First-principles data

- Sb4Se4ICl3 in Cm: r2SCAN+D3(BJ) average distance between Cl and its 3 nearest neighbours 2.883 angstrom, average distance between I and its 3 nearest neighbours 3.166 angstrom
- HfAg2Br2Cl4 in C2/m: HSE06+D3 average distance between Cl and its 3 nearest neighbours 2.700 angstrom, average distance between Br and its 3 nearest neighbours 2.759 angstrom
- Ca2O2BrCl2 in C2/m: DFT (r2SCAN) average distance between Cl and its 3 nearest neighbours 2.824 angstrom, average distance between Br and its 3 nearest neighbours 3.103 angstrom